DFT results

Calculations on NaPbOBr (space group P4/nmm, No. 129) with r²SCAN+rVV10 yield an energy of formation of -1.49 eV/atom.

Calculations on CaZnAsH (space group P4/nmm, No. 129) with DFT (r2SCAN) yield a mean electron mass of 0.27 m_e.

Calculations on KSiPTe (space group Cc, No. 9) with r²SCAN+rVV10 yield an energy of formation of -0.49 eV/atom.

With DFT (r2SCAN), we obtain for NbNi2Ir (space group Pmmn, No. 59) a volume of 13.1 Å³/atom.